Simulation summary

formula & symmetry & theory & hole mass (harmonic mean over directions) [m_e] & shear modulus (Hill average) [GPa] & Young's modulus (Hill average) [GPa] & elastic constant C11 [GPa] & elastic constant C12 [GPa] \\
\hline
Zn6SSe4Te & P3m1 & GGA-PBEsol & 0.265 & 27.79 & 72.70 & 102.1 & 47.03 \\